Calculated properties

Mg₃CdTe₄ (P-43m), B substituting for Te, an ordered alloy by DD-RSH-CAM => B–Cd nearest-neighbour bond length for charge -2 2.23 Å, off-center displacement of B (charge state -2) 0.07 Å